* chalcopyrite-type CuN2P: PBEsol, with HSE06's band energies electron weighted mobility μ_w (mobility × DOS mass^(3/2)) 170 cm² V⁻¹ s⁻¹, hole mobility weighted by the density-of-states effective mass to the power 3/2 220 cm² V⁻¹ s⁻¹, μ_h ⊥ c (tetragonal, trigonal or hexagonal) 17 cm² V⁻¹ s⁻¹, c-axis electron mobility (tetragonal, trigonal or hexagonal) 620 cm² V⁻¹ s⁻¹, ambipolar electron-hole mobility 29.4 cm² V⁻¹ s⁻¹
* tetragonal HgLi2SiTe4 (space group I-42m): PBEsol, with HSE06's band energies electron weighted mobility μ_w (mobility × DOS mass^(3/2)) 39 cm² V⁻¹ s⁻¹, c-axis electron mobility (tetragonal, trigonal or hexagonal) 380 cm² V⁻¹ s⁻¹
* tetragonal AgMg2InTe4 (silver magnesium indium telluride) (space group I-42m): PBEsol, with HSE06's band energies electron weighted mobility μ_w (mobility × DOS mass^(3/2)) 46 cm² V⁻¹ s⁻¹, c-axis electron mobility (tetragonal, trigonal or hexagonal) 600 cm² V⁻¹ s⁻¹
* tetragonal ordered ZnTe0.5Se0.5 (space group I-42d): PBEsol, with HSE06's band energies electron weighted mobility μ_w (mobility × DOS mass^(3/2)) 44 cm² V⁻¹ s⁻¹, hole mobility weighted by the density-of-states effective mass to the power 3/2 40 cm² V⁻¹ s⁻¹, μ_h ⊥ c (tetragonal, trigonal or hexagonal) 84 cm² V⁻¹ s⁻¹, c-axis electron mobility (tetragonal, trigonal or hexagonal) 970 cm² V⁻¹ s⁻¹, ambipolar electron-hole mobility 174 cm² V⁻¹ s⁻¹
* chalcopyrite copper aluminum selenide (space group I-42d): PBEsol, with HSE06's band energies electron weighted mobility μ_w (mobility × DOS mass^(3/2)) 69 cm² V⁻¹ s⁻¹, c-axis electron mobility (tetragonal, trigonal or hexagonal) 1100 cm² V⁻¹ s⁻¹
* MgGa2SiN4 (space group I-42m): PBEsol, with HSE06's band energies electron weighted mobility μ_w (mobility × DOS mass^(3/2)) 110 cm² V⁻¹ s⁻¹, c-axis electron mobility 620 cm² V⁻¹ s⁻¹
* chalcopyrite As2MgSn: PBEsol, with HSE06's band energies electron weighted mobility μ_w (mobility × DOS mass^(3/2)) 120 cm² V⁻¹ s⁻¹, c-axis electron mobility 4000 cm² V⁻¹ s⁻¹
* CaP (space group P-62m): PBEsol, with HSE06's band energies electron weighted mobility μ_w (mobility × DOS mass^(3/2)) 55 cm² V⁻¹ s⁻¹, hole mobility weighted by the density-of-states effective mass to the power 3/2 39 cm² V⁻¹ s⁻¹, μ_h ⊥ c (tetragonal, trigonal or hexagonal) 74 cm² V⁻¹ s⁻¹, c-axis electron mobility (tetragonal, trigonal or hexagonal) 240 cm² V⁻¹ s⁻¹, ambipolar electron-hole mobility 90 cm² V⁻¹ s⁻¹